{"formula": "AgGeLiS3", "sg": "P2_1, No. 4", "xc": "PBE+D3(BJ)", "CBM effective mass [m_0]": 0.33}
{"formula": "TaVO5", "sg": "P21/m", "case": "+3% biaxial strain in the (010) plane", "xc": "r²SCAN", "remark": "doubtful", "CBM effective mass [m_0]": 3.66}
{"formula": "AlAs2In3P2", "sg": "Cm, No. 8", "case": "(001) biaxial strain, ε = +2%", "xc": "r²SCAN", "CBM effective mass [m_0]": 0.07}
{"formula": "HfSSe", "sg": "P3m1, No. 156", "xc": "PBE+D3(BJ)", "CBM effective mass [m_0]": 0.50}
{"formula": "InGaAlP3 (indium gallium aluminum phosphide)", "sg": "P3m1, No. 156", "xc": "PBEsol", "CBM effective mass [m_0]": 0.13}
{"formula": "CaCO3", "sg": "Pnma", "case": "+0.8% biaxial strain in the (001) plane", "xc": "PBE+D3", "CBM effective mass [m_0]": 1.34}
{"formula": "Mg3S2Se3TeZn3", "sg": "P31m, No. 157", "xc": "PBE", "CBM effective mass [m_0]": 0.14}
{"formula": "KCO2", "sg": "Pbam", "case": "+1.5% shear strain between [010] and [001]", "xc": "revPBE", "CBM effective mass [m_0]": 1.65}
{"formula": "MoO9TeW", "sg": "P3m1, No. 156", "xc": "PBEsol", "CBM effective mass [m_0]": 0.59}
{"formula": "glaserite-type K3NaO8Se2", "case": "under uniaxial strain of -3% in the [1-100] direction", "xc": "PBEsol", "CBM effective mass [m_0]": 0.55}
{"formula": "Ge2Sc2Te5", "sg": "Cm", "xc": "r²SCAN", "remark": "doubtful", "CBM effective mass [m_0]": 0.83}
{"formula": "WMoSe2Te2", "sg": "P3m1", "case": "+1.5% uniaxial strain along [11-20]", "xc": "LDA", "remark": "doubtful", "CBM effective mass [m_0]": 0.56}
{"formula": "BeMg3Hg3Te7", "sg": "R3m", "xc": "PBEsol+D3(BJ)", "CBM effective mass [m_0]": 0.07}
{"formula": "KLaTi2O6 (potassium lanthanum titanium oxide)", "sg": "P4/mmm, No. 123", "case": "(100) biaxial strain, ε∥ = +3%, ε⊥ = 0", "xc": "LDA", "remark": "doubtful", "CBM effective mass [m_0]": 0.61}
{"formula": "GeSi11", "sg": "P-4m2", "case": "+2.4% biaxial strain in the (001) plane", "xc": "revPBE", "remark": "doubtful: the gap is so narrow that the bands may be inverted", "CBM effective mass [m_0]": 0.28}
{"formula": "rock-salt lithium chloride", "sg": "Fm-3m, No. 225", "xc": "r²SCAN", "CBM effective mass [m_0]": 0.47}